At the rev-vdW-DF2//r2SCAN+rVV10 level, the reaction Ru(C5H5)(CO)2* + H2 → RuH(C5H5)(CO)2* + H* (with that H on an atom that held the fragment) on β-Si3N4(0001) with 6.0 OH and 6.0 NH per nm², carrying the product of O-H* + RuCpEt(CO)2 → O-Ru(C5H5)(CO)2* + C2H6 (1.50 nm² supercell) (remark: not checked against measurements; a product has no bond to the surface, and might desorb; other bonds change too; the slab has a lower form) shows an energy change from isolated reactants to adsorbed products, surface annealed of -0.59 eV.

According to rev-vdW-DF2//r2SCAN+rVV10, the reaction Ru(tmm)(CO)3 → Ru(tmm)(CO)2* + CO* (Ru(tmm)(CO)3 = tricarbonyl(trimethylenemethane)ruthenium) at a full inhibitor layer of 1,3-diisopropylimidazol-2-ylidene (bound by IiPr → C9H15N2* + ½ H2; 1.7 per nm²) on bare TiN(100) surface (1.78 nm² supercell) (remark: not checked against measurements; its electronic state is in doubt) has a reaction energy from the separated reactants to the adsorbed products of 0.16 eV.

According to HSE06-D3(BJ)//r2SCAN+rVV10, the reaction [C6H6O3P]* + Ru(tmm)(CO)3 → [C6H6O3P]Ru(tmm)(CO)2* + CO (Ru(tmm)(CO)3 = tricarbonyl(trimethylenemethane)ruthenium) at a full inhibitor layer of phenylphosphonic acid (bound by PhPO3H2 + OH* → PC6H6O3* + H2O; 3.4 per nm²), less one molecule per cell, on amorphous SiO2 with 4.1 OH per nm² (1.45 nm² cell) (remark: not checked against measurements; one patch of a glass that a learned potential made; the slab has a lower form) has a reaction energy from the separated reactants to the adsorbed products of 0.34 eV and an E(separated products) − E(separated reactants) of 0.50 eV.

According to optB88-vdW//r2SCAN+rVV10, the reaction [C8H17S]* + HfCl4 → Cl* + [C8H17S]HfCl3 at a full inhibitor layer of 1-octanethiol (bound by OctSH → C8H17S* + ½ H2; 5.7 per nm²), less one molecule per cell, on bare Ru(0001) (1.57 nm² cell) (remark: not checked against measurements; the reference layer relaxed to a lower form) has an E(separated products) − E(separated reactants) of 2.61 eV.